We ran LAK on r2SCAN geometries on an O atom (bonded to 3 Ga; 2.56 Å from the defect) at an O vacancy (charge +2; the missing O was bonded to 2 In and 1 Ga; nearest metals Ga at 2.0 Å, In at 2.1 Å, In at 2.5 Å, In at 3.0 Å and In at 3.2 Å) in amorphous In-Ga-O with In:Ga = 1:2 (remark: such values missed their lab check; a learned potential made the glass) and found that its quadrupole coupling C_Q of ¹⁷O is 4.89 MHz.
When Mn_5 on clean RuO2(110) (unreacted with the surface) is calculated with DFT (PBEsol) (remark: the same calculation in r2SCAN+rVV10 missed its lab check; rests on an intact structure that is metastable against reacting with the surface; the slab's magnetism may be an artefact), the energy of the heaped or upright form less the flat-lying form is 0.64 eV.
When N on As's site at the Ga core of the 90° Shockley partial in GaAs (F-43m) (Burgers vector 1/6⟨112⟩, line along ⟨110⟩, glide plane (111), core structure: glide set, with the double-period reconstruction, one defect per 16.0 Å of line) is calculated with DFT (r2SCAN), the distance from N to its nearest atom (at the core, charge 0) is 2.02 Å, the Löwdin charge of N (at the core, charge 0) is -0.73 e, the distance of its best site from the core's centre (charge 0) is 4.6 Å and the excess Voronoi volume of its best site in the clean core (charge 0) is -2.4 %.
When Zr_Ti in a-TiB2 (mean over sites) is calculated with DFT (r2SCAN) (remark: not checked against measurements; a learned potential made the glass; sites were chosen for an easy hop of the host's atom), the binding energy to a neighbouring Ti vacancy (positive if they attract) is 0.22 eV, the barrier to hop into a neighbouring Ti vacancy is 1.67 eV and the activation energy of the vacancy hop relative to Ti's own (barrier difference less binding) is -0.27 eV.
We ran DFT (r2SCAN) on interstitial P in TiSi2 (Fddd) (another low site, P takes a site of Si and pushes that atom out, P next to 5 Ti and 8 Si, host Si displaced off the lattice sites, 0.04 Å from the nearest ideal Si site) and found that its vibrational energy ħω of P in the fixed host (lowest of three modes) is 28 meV, its vibrational energy ħω of P in the fixed host (middle of three modes) is 31 meV and its vibrational energy ħω of P in the fixed host (highest of three modes) is 39 meV.
When the Ge_La-V_O associate in A-lanthanum oxide (charge 0, spin 1/2, on the O site with 4 La at a mean 2.39 Å, about Cs symmetry, nucleus: La with 7 O at 2.34 to 2.94 Å, 3.89 Å from the atom with the most spin, mean of 2 alike) is calculated with DD-PBE0 on HSE06 geometries (remark: this charge is never the stable one; the isotropic part lacks core polarization), the isotropic ¹³⁹La hyperfine coupling a is 7.80 MHz and the axial ¹³⁹La hyperfine coupling b (A∥ = a + 2b) is 2.47 MHz.
When the Mn_Ga-V_N associate in wurtzite gallium nitride (charge -1, spin 2, about C1 symmetry, nucleus: N with 4 Ga at 1.92 to 1.96 Å, 3.64 Å from the atom with the most spin) is calculated with hybrid DFT (HSE06) (remark: may be spin-contaminated), the isotropic ¹⁴N hyperfine coupling a is -4.24 MHz, the axial ¹⁴N hyperfine coupling b (A∥ = a + 2b) is -0.22 MHz, the quadrupole coupling eQVzz/h of ¹⁴N is -0.21 MHz, the field-gradient asymmetry η is 0.65, the net spin on the atom (in its Voronoi cell) is -0.026 electrons and the net s spin on the atom (in its PAW sphere) is -0.006 electrons.
We ran PW6B95-D3(BJ)//ωB97X-D3(BJ) on the gas-phase ligand exchange Ir(acac)(cod) + AlCl3 → Ir(cod)Cl + Al(acac)Cl2 (acac: acetylacetonate, cod: 1,5-cyclooctadiene) (remark: not checked against measurements; a lower saddle may exist) and found that its transition-state enthalpy at 298 K (relative to the separated reactants, singlet path, step 2 of 2) is -144.0 kJ/mol.